Calculations on Au$_{2}$P$_{2}$SeS$_{3}$ (space group Cm) with MS-B86bl (remark: doubtful: it includes the strain energy of another functional's geometry) yield an enthalpy of mixing ΔH$_{mix}$ from the Pm end members AuPS$_{2}$ and AuPSe$_{2}$ of 20.85 meV atom⁻¹.